Calculated properties

compound  symmetry  system  functional  remark  length of each of the 2 shortest As–O contacts, counting neighbors of As and of its unrelaxed position [Å]  k_stretch(As–O) for the 2 nearest O neighbouring As or its starting site [eV/Å²]  As–O distance for the 3rd nearest O atom among the neighbors of As and of its initial site [Å]  radial force constant for the 3rd shortest As–O contact (counting O atoms neighbouring As or its unrelaxed site) [eV/Å²]  length of each of the 2 shortest As–Sn contacts, counting neighbors of As and of its unrelaxed position [Å]  k_stretch(As–Sn) for the 2 nearest Sn neighbouring As or its starting site [eV/Å²]
rutile SnO2  P42/mnm  As on O's site, charge +5, As relaxed off the site, like an interstitial beside a vacancy  r2SCAN  its structure depends on the supercell's size  1.79  15.8  1.85  11.4  3.23  2.4